Computed values

InTl2CsCl6 (No. 146) by GGA-PBEsol -> enthalpy of formation -1.3 eV per atom